SevenNet-0 (machine-learned potential) gives calcium on the barium site (next to 12 Ag and 6 Au) in Ba2Au5Ag5 (Pmmm, orthorhombic) (1 out of 4) a substitution energy of 0.15 eV.

r²SCAN+SOC predicts that Sb substituting for P in ScZr2P (Cmcm) (1 in 6) (remark: doubtful: it includes the strain energy of another functional's geometry) has a substitution energy of 1.71 eV.

PET-MAD-S 1.6 (machine-learned potential) predicts that I substituting for Se (site 1 of 3) in Ge4SSe3 (P21) (1 in 12) (remark: doubtful: it includes the strain energy of another functional's geometry) has a substitution energy of 0.64 eV.

DFT (r2SCAN) predicts that chlorine on the bromine site (next to 6 K) in CsK2Br3 (P-3m1, trigonal) (1 out of 12) has a substitution energy of -0.25 eV.

PET-OMat-S (machine-learned potential) gives antimony on the tin site in Ru4Zn2SnGe (P4/mmm, tetragonal) (1 out of 4) a substitution energy of -0.16 eV.

r²SCAN+rVV10 predicts that Au substituting for Ni in Zr5NiSb3 (P63/mcm) (1 in 4) has a substitution energy of -0.28 eV.

PET-OMat-S (machine-learned potential) gives lithium on the nickel site in RuPtNi2Si8 (P-1, triclinic) (1 out of 6) a substitution energy of 2.17 eV.

PET-OMat-S+D3(BJ) (machine-learned potential) predicts that Ge substituting for P in Cd2Si2PAs3 (C2) (1 in 4) has a substitution energy of 1.07 eV.

PET-OMat-S (machine-learned potential) predicts that hafnium on the niobium site in NbCoAl (I4mm, tetragonal) (1 out of 9) has a substitution energy of -0.16 eV.

PET-OMat-S (machine-learned potential) predicts that ruthenium on the iron site in D019 Fe3Ga (P63/mmc, hexagonal) (1 out of 18) has a substitution energy of 0.25 eV.

DFT (r2SCAN) gives indium on the mercury site in Ag2HgGeS3Se (Cm, monoclinic) (1 out of 4) (remark: doubtful) a substitution energy of -0.46 eV.

hybrid DFT (HSE06) predicts that gallium on the tin site in CaLa2CSn (P2/m, monoclinic) (1 out of 6) (remark: doubtful: it includes the strain energy of another functional's geometry) has a substitution energy of 1.61 eV.

DFT (r2SCAN) predicts that lutetium on the lanthanum site (next to 10 Ge and 2 Pt) in La2PtGe3 (Pmm2, orthorhombic) (1 out of 8) has a substitution energy of 0.92 eV.

hybrid DFT (HSE06) gives Bi substituting for Co in Li2CoSnS4 (Pc) (1 in 4) a substitution energy of 3.05 eV.

PET-MAD-S 1.6 (machine-learned potential) gives cadmium on the gold site in L12 Au3Cu (1 out of 24) a substitution energy of -0.27 eV.

r²SCAN+rVV10 gives molybdenum on the titanium site in Ba2TiFeO6 (Fm-3m, cubic) (1 out of 4) a substitution energy of 0.79 eV.

DFT-PBEsol gives Co substituting for Ni in MnRh4NiGa2 (P4/mmm) (1 in 4) a substitution energy of 0.23 eV.

PET-OMAD-S+D3(BJ) (machine-learned potential) predicts that selenium on the tellurium site (site 1 of 5) in Cd4Zn2STe5 (Cm, monoclinic) (1 out of 15) has a substitution energy of -0.51 eV.

PET-OMat-S+D3(BJ) (machine-learned potential) gives lead on the silicon site (next to 4 Si) in ordered Si0.5Sn0.5 (I-4, tetragonal) (1 out of 15) a substitution energy of 0.93 eV.

WC gives B substituting for Ga (site 2 of 2) in hexagonal Ga2S3 (P61) (1 in 12) (remark: doubtful: it includes the strain energy of another functional's geometry) a substitution energy of 0.81 eV.

DFT-PBEsol predicts that sulfur on the arsenic site (site 3 of 3) in In6AlPAs6 (Imm2, orthorhombic) (1 out of 12) has a substitution energy of -0.25 eV.

PET-OMAD-S+D3(BJ) (machine-learned potential) predicts that sulfur on the arsenic site (next to 3 Ga and 1 In) in InGa2PAs2 (Cm, monoclinic) (1 out of 12) has a substitution energy of -0.71 eV.

hybrid DFT (HSE06) gives La substituting for Y in Y2FePt3Si4 (C222) (1 in 6) a substitution energy of 0.18 eV.

DFT (LDA) predicts that tin on the titanium site in Ti2GaN MAX phase (1 out of 16) (remark: doubtful: it includes the strain energy of another functional's geometry) has a substitution energy of 4.74 eV.

DFT-PBEsol predicts that S substituting for Sb in Ba4SbBiO (I4mm) (1 in 5) (remark: doubtful) has a substitution energy of -0.83 eV.

DFT (r2SCAN) gives Nb substituting for Au in A15 Ta3Au (Pm-3n) (1 in 8) a substitution energy of -0.61 eV.

r²SCAN+rVV10 gives nickel on the platinum site in Cr3Si-type Nb3Pt (1 out of 8) a substitution energy of 1.55 eV.

PET-OMat-S (machine-learned potential) predicts that antimony on the niobium site (site 3 of 3) in HfNb3CN2 (C2, monoclinic) (1 out of 15) has a substitution energy of 4.21 eV.

SevenNet-l3i5 (machine-learned potential) predicts that Lu substituting for Sr in rock-salt SrO (Fm-3m) (1 in 16) has a substitution energy of -1.10 eV.

vdW-DF2 gives sodium on the barium site in Ba3NiO4 (R-3c, rhombohedral) (1 out of 12) (remark: doubtful: it includes the strain energy of another functional's geometry) a substitution energy of 2.97 eV.

vdW-DF predicts that rhodium on the vanadium site in gurimite (barium orthovanadate) (1 out of 4) (remark: doubtful: it includes the strain energy of another functional's geometry) has a substitution energy of 8.79 eV.

PET-OMat-S (machine-learned potential) predicts that hafnium on the niobium site in KNaLaNbO5 (P4/nmm, tetragonal) (1 out of 4) has a substitution energy of -0.32 eV.